Computed values

Within r²SCAN+rVV10, the reaction O-H* + SiMe2Cl2 → O-SiMe2Cl* + HCl (first ligand exchange) on α-cristobalite SiO2(101) with 4.9 single silanols per nm² (1.63 nm² cell) (remark: charges from the smooth valence density) is found to have an atoms-in-molecules (Bader) charge on the reacting oxygen in the activated complex of -1.54 e, an atoms-in-molecules (Bader) charge on the reacting hydrogen in the activated complex of 0.71 e, an atoms-in-molecules (Bader) charge on the reacting silicon in the activated complex of 2.78 e and an atoms-in-molecules (Bader) charge on the reacting chlorine in the activated complex of -0.74 e. Within HSE06, the (Zr_Hf–Lu_Hf) defect complex in monoclinic hafnium(IV) oxide in P21/c (charge +1, spin 1, about C1 symmetry, nucleus: O with 2 Hf at 2.04 to 2.09 Å and 1 Lu at 2.13 Å, 2.84 Å from the atom with the most spin) is found to have a ¹⁷O principal hyperfine coupling constant (smallest in magnitude) of -0.05 MHz, an intermediate-magnitude principal value of the ¹⁷O hyperfine tensor of -4.52 MHz, a ¹⁷O A-tensor eigenvalue of largest magnitude of -9.51 MHz and a core-polarisation term of the isotropic ¹⁷O HFCC of 3.72 MHz. An Os_Zr center in monoclinic zirconium(IV) oxide in P21/c (charge -3, spin 1/2, about C1 symmetry) was studied in r²SCAN on HSE06 geometries (remark: this charge is never the stable one), where its summed spin population Σρ(O) equals 0.17 electrons, its summed spin population Σρ(Os) equals 0.88 electrons and its summed spin population Σρ(Zr) equals -0.05 electrons. A C atom (in C4F5; bonded to F and 2 C, and to N of the surface) of reacted octafluorocyclobutane (split into C4F5 (on N and Si) and 3 × F (on Si)) on bare (0001)-oriented β-Si3N4 surface (coverage 0.67 per nm²) was studied in PBEsol ΔSCF on r²SCAN+rVV10 geometries (remark: not checked against measurements; the surface is metastable, as it has a lower form; other products may be lower), where its core-level C 1s binding-energy shift (relative to C bonded to 2 F and 2 C in gaseous C4F8) equals -2.19 eV. Within RPBE ΔSCF on r²SCAN+rVV10 geometries, a Ge atom (in GeH3; bonded to 3 H, and to 3 Co of the surface) of the adsorbed product of the step GeH4 → GeH3* + H* on bare Co(0001) (coverage 1.19 per nm²) (remark: its lab check passed, but had no case like this; a 3p hole stands in for the 3d one; the product may have lower forms) is found to have a Ge 3d5/2 binding energy (referenced to the Fermi level, calibrated to one measured line) of 29.26 eV. A gain peak (mostly the umbrella of CH3 bonded to Si) in the infrared difference spectrum (after less before, reacting groups only, field normal to the surface, 20 cm-1 line width) of the step SiH3CH3(g) → SiH3* + CH3* (at the two atoms of one dimer (bare Si and bare Si)) on otherwise H-terminated Si(001)-2×1 (2.4 nm² cell) was studied in r²SCAN+rVV10 (remark: the product may have lower forms), where its harmonic frequency equals 1256 cm-1. Within rev-vdW-DF2//r²SCAN+rVV10, the reaction O-H* + TiCp(NMe2)3 → O-Ti(C5H5)(NMe2)2* + HNMe2 (first ligand exchange) on hydroxylated α-Al2O3(0001) with 15.3 bridging OH per nm² (1.37 nm² cell) (remark: r2SCAN+rVV10 missed its lab check on barriers; a lower path may exist; includes a rearrangement after desorption) is found to have an overall ΔE‡ including the desorption step (greatest rise from any state to any that follows it) of 1.46 eV. Within RPBE//rev-vdW-DF2, an Al-terminated D023-ZrAl3(110) slab with adsorbed atomic C (1.47 nm² cell) (remark: not checked against measurements; the surface itself rearranges; at best metastable in rev-vdW-DF2; lies above a mixture of thinner and denser layers in rev-vdW-DF2; may be far too high, as forms that rebuild the surface were set aside) is found to have a mean formation energy per adsorbate at 8.2 per nm², against CH4(g) and H2(g) of 2.30 eV. Within RPBE, grain-boundary In in fcc Cu (Σ19 symmetric tilt, (331) plane, [1-10] axis) (one solute atom per 1.11 nm²) (remark: only its sign in r2SCAN was checked against measurements) is found to have a Rice-Wang change in work of separation per solute atom, solute at its most stable site on either fracture surface (negative if embrittling) of -0.67 eV. The reaction Si-O + HCl → Si-Cl + H-O of one molecule with one Si-O bond in a-Al2SiO5 (at one 1.61 Å bond picked as typical, with the attacked Si bonded to 4 O, and the leaving O to 2 Si at an angle of 144° to the bond) was studied in r²SCAN+rVV10 (remark: barely checked against measurements; a learned potential made the glass; other bonds change too; probably about 0.2 eV too low, to judge by coupled cluster on molecules; the search is unsure in glasses with a metal; includes the molecule's move from another atom, where it may react more easily), where its activation energy relative to the molecule's lowest-energy state next to the bond equals 2.77 eV. CH3CH2I* → C2H5* + I* on Ru(0001) at a DMBD precoverage of 1.3 nm⁻² (1.59 nm² cell, dmbd: 2,3-dimethylbutadiene) was studied in harmonic transition-state theory on rev-vdW-DF2 (remark: this method missed its lab check on clean surfaces' barriers; any barrier to entering the layer is left out; further bonds break past the saddle), where its log10 of the reactive sticking coefficient at 300 °C, neglecting site blocking by the layer equals 0.0. An O atom (bonded to 2 Ga and 2 Zn at 1.86 to 2.21 Å) in amorphous Ga-Zn oxide (Ga:Zn = 1:1) (defect-free, quenched sample 5) was studied in r²SCAN (remark: such values missed their lab check; a learned potential made the glass), where its oxygen-17 quadrupolar coupling C_Q equals 2.70 MHz and its quadrupolar asymmetry equals 0.41. An O atom (neighbours Ga at 1.82 Å (which has 4 O), Ga at 1.88 Å (4 O), In at 2.22 Å (6 O); 1.54 Å from the defect) at an O vacancy with one H 4.4 Å away (charge +1; as H on metal; the missing O was bonded to 2 Ga and 1 Zn; the metals nearest to the vacant site are Ga at 1.8 Å, Ga at 2.0 Å, Zn at 2.7 Å, Zn at 2.9 Å and Zn at 3.2 Å) in InGaZnO4 (amorphous, quench rate = 3 K/ps) was studied in r²SCAN ΔSCF (remark: not checked against measurements; a learned potential made the glass; without the cell's charged background, about 0.2 eV higher per unit of positive charge), where its O 1s BE shift vs. mean O BE of the defect-free film equals 0.60 eV. Within r²SCAN, B on Ga's site next to interstitial N in wurtzite GaN in P63mc (charge 0, Cs symmetry, local vibrational mode: the 4th highest of 10) (remark: may lie within the host's longitudinal optical band) is found to have a harmonic vibrational frequency of 786 cm-1, a harmonic LVM frequency for ¹⁰B instead of ¹¹B at the defect B site of 795 cm-1 and a harmonic vibrational frequency with one ¹⁴N atom 1.66 Å from the defect's B replaced by ¹⁵N of 773 cm-1. An Ag_Ge center in tetragonal germanium(IV) oxide (net spin 0 μB at charge +1 and 1 μB at charge 0, in a metastable form at charge +1) was studied in HSE06 (remark: such energies were too low in their lab check), where its vertical transition energy for radiative electron capture, initial charge state +1 equals 2.05 eV and its E_abs for hole photoemission to the valence band from q = +1 (vertical) equals 1.73 eV. Within RPBE + harmonic transition-state theory on rescaled rev-vdW-DF2 geometries and vibrations, outward diffusion of B at the Ni-terminated δ-Ni2Si(100) surface (axes b < a < c, 1.9 B atoms/nm², from its most stable site 2.15 to 4.3 Å deep to that up to 2.15 Å deep) (remark: not checked against measurements; a host atom moved far off its site; metastable, as a structure with a displaced host atom lies lower; a whole plane shifted sideways, so it may depend on the slab's size) is found to have a decadic logarithm of the 200 °C rate coefficient in s⁻¹ of 8.7, a decadic logarithm of the 300 °C rate coefficient in s⁻¹ of 9.5 and a decadic logarithm of the 400 °C rate coefficient in s⁻¹ of 10.0. H_i in a-In-W-Zn-O (In:W:Zn = 3:1:2) (155-atom sample no. 1, Fermi level at the conduction band minimum, against ½H2) was studied in HISS (remark: a learned potential made the glass; the activation energy is too high, to judge by measurements on In-Ga-Zn oxides), where its combined formation (lowest) and long-range migration energy, E_f + Eb, in the +1 charge state equals 0.94 eV. Within r²SCAN+rVV10, the band of the in-plane vibration of H bonded to three Mo (mixed with the up-and-down vibration of H bonded to three Mo; 2 modes per cell) at the reacting site before the step Me* + H* → CH4 (earlier: CH4 dissociates at a bond to H) on bare Mo(110) (1.1 nm² cell) (remark: such values missed their lab check in r2SCAN+rVV10) is found to have a lower end of the band's harmonic frequency range of 839 cm-1 and a harmonic frequency ω of the band's highest-frequency mode of 871 cm-1. An O atom (bonded to 1 In and 2 Zn; 2.84 Å from the defect) at an O vacancy holding one H (charge -1; as H on metal; the missing O was bonded to 4 Zn; nearest metals Zn at 1.6 Å, Zn at 1.8 Å, Zn at 1.8 Å, Zn at 2.3 Å and Zn at 3.1 Å) in a-In–Ga–Zn–O with cation ratio In:Ga:Zn = 1:3:6 was studied in r²SCAN (remark: such values missed their lab check; a learned potential made the glass; metals trap two of the electrons, and in HSE06 such forms are almost never as stable as charge +1), where its oxygen-17 quadrupolar coupling C_Q equals 5.06 MHz and its quadrupolar asymmetry equals 0.20. one Pt atom adsorbed on 2% biaxially tensile-strained free-standing pristine monolayer 1H-WSe2 (where it lands) was studied in r²SCAN+rVV10 (remark: this method missed its lab check), where its d⊥ from the sheet mid-plane equals 2.72 Å. Within optB88-vdW//rev-vdW-DF2, Si2H6 on Ni/Si-terminated NiSi(111) in the presence of preadsorbed chlorine (6.9 × 10¹⁴ atoms/cm²) (1.16 nm² cell) (remark: the same calculation in rev-vdW-DF2 missed its lab check on clean surfaces; an adsorbed state may be short-lived; it binds differently on the clean surface) is found to have an adsorption energy penalty vs. the clean surface (positive = weaker binding) of -0.18 eV. Within ωB97M-V//ωB97X-D3(BJ), the gas-phase dissociative ionization e⁻ + MgPhCl → MgCl + Ph⁺ + 2 e⁻ (remark: not checked against measurements) is found to have a thermochemical threshold at 0 K of 11.25 eV. Within HSE06 on r²SCAN geometries, an O atom (bonded to 3 Ga; 3.56 Å from the defect) at an O vacancy holding one H (charge +1; as H on metal; the missing O was bonded to 3 Ga; nearest metals Ga at 1.9 Å, Ga at 2.0 Å, Ga at 2.3 Å, Ga at 3.4 Å and Ga at 3.4 Å) in a-GaZnO (Ga:Zn = 5:1) (remark: such values missed their lab check; a learned potential made the glass) is found to have an oxygen-17 quadrupolar coupling C_Q of 3.33 MHz. A surface C atom (bonded to 3 C, and to Si of the adsorbate; 0.2 Å above the adsorbate-free surface's top heavy atom) beside reacted SiCl4 (split into Cl3Si (on C) and Cl (on C)) on unpassivated diamond (100) 2×1 with symmetric dimers (coverage 0.99 per nm²) was studied in r²SCAN on r²SCAN+rVV10 geometries (remark: other products may be lower), where its Q_Bader of C (ground state) equals -0.62 e and its Bader charge on C in the core-hole state, including the charge of the hole equals -1.17 e. PtCoO2 in R-3m (delafossite structure, in shear on (0001) along [0-110], other stresses relaxed) was studied in RPBE, where its true (Cauchy) shear stress when sheared by 21% equals 17.4 GPa, its true (Cauchy) shear stress when sheared by 24.5% equals 20.7 GPa, its true (Cauchy) shear stress when sheared by 28% equals 23.8 GPa, its true (Cauchy) shear stress when sheared by 31.5% equals 26.6 GPa, its true (Cauchy) shear stress when sheared by 33.2% equals 27.4 GPa and its true (Cauchy) shear stress when sheared by 35% equals 27.8 GPa. An In atom (bonded to 6 O; to 5 O without the defect; 3.61 Å from the defect) at interstitial H (charge +1; as a hydroxyl; nearest metals In at 2.6 Å, In at 2.7 Å, In at 2.8 Å, In at 2.9 Å and In at 2.9 Å) in amorphous In2O3 was studied in HSE06 on r²SCAN geometries (remark: such values missed their lab check, which had only other elements; a learned potential made the glass), where its ¹¹⁵In C_Q equals 280 MHz. the aqueous cleavage of the Si-O bond of SiF3-OSn(OH)3 (a cluster model of a silicate of Sn) by F⁻ (3 further explicit waters, etchant at 1 mol/L, associative path) was studied in r²SCAN-D4/SMD//B3LYP-D4 (remark: this method missed its lab check; in ωB97M-V/SMD it lies below a neighboring minimum, so is no barrier from that side; includes the metal's uptake of water; the metal may hold too few waters; forms with a further bridge, which can be much lower, were left out), where its ΔG‡ of TS4 (H transfer) measured from the separated reactants at 25 °C equals -87.2 kJ/mol. Within RPBE//rev-vdW-DF2, the reaction Ir(CH2CHCHCH2)(Cp)* → Ir(CH2CHCCH2)(Cp)* + H* on Ir(211) precovered with 7.7 O per nm² (1.82 nm² cell) (remark: the barrier may be too high, as the path starts above the reactants' lowest state; the reactant is unbound in this method, so this means little) is found to have an activation barrier relative to the adsorbed reactant of 1.38 eV. Within rev-vdW-DF2, the reaction Rh(cyclo[CH2CHCHCHCHCH])(MeCp)* → Rh(MeCp)* + cyclo[CH2CHCHCHCHCH]* on Rh(100) (remark: this method puts whole depositions too far uphill; a bond is so stretched that an adsorbate may be little more than its pieces; a ligand is bound by another atom than usual; an adsorbate's ring lies on the surface, and has nearly left its metal) is found to have an energy of reaction with all species adsorbed separately of -0.47 eV. H out-diffusion at the Si/Ti-terminated C54-TiSi2(131) surface (axes a < b < c, the most weakly bound atom of an adsorbed layer of 9.5 H atoms/nm² (7 per cell), with the others left on the surface, from its most stable site up to 2.15 Å deep to that on the surface) was studied in r²SCAN+rVV10 on rescaled rev-vdW-DF2 geometries (remark: not checked against measurements), where its overall activation barrier Ea (not ZPE-corrected) equals 0.20 eV. Within PBEsol on HSE06 geometries, a Nb_Si center in 4H-carborundum (4H polytype, charge -1, spin 1, on the quasi-cubic site of Si, about C3v symmetry, nucleus: C with 3 Si at 1.83 to 1.84 Å and 1 Nb at 2.08 Å, 2.08 Å from the atom with the most spin, mean of 3 alike) is found to have an isotropic ¹³C hyperfine coupling constant of -4.27 MHz, an axial component b of the carbon-13 hyperfine tensor (A∥ = a + 2b) of 1.21 MHz and a spin-up minus spin-down electron count in the atom's Voronoi cell of 0.058 electrons. Within HISS + one-dimensional multiphonon theory with HSE06 coupling, a Ca_Sn center in rutile tin(IV) oxide (net spin 1 μB at charge -1 and 0 μB at charge -2) (remark: other routes probably dominate; such values missed their lab check badly, and real capture can be far faster) is found to have an electron capture cross section by direct multiphonon emission at 300 K for the defect in charge state -1 of 2.1e-22 cm².